{"compound": "YGaO3", "space_group": "R-3, rhombohedral", "method": "Boltzmann equation in the hybrid HSE06", "share of the lattice thermal conductivity that is tunnelling between modes at 300 K by the Boltzmann equation in HSE06 [%]": 9.91, "ratio of the best direction's lattice thermal conductivity to the worst's at 300 K by the Boltzmann equation in HSE06": 1.04, "lattice thermal conductivity in HSE06 at 300 K in the worst direction [W/(m K)]": 5.77, "mean width of the phonons, as a share of their frequency, at 300 K by the Boltzmann equation in HSE06 [%]": 3.53, "mean lattice thermal conductivity at 300 K by the Boltzmann equation in HSE06 [W/(m K)]": 5.86}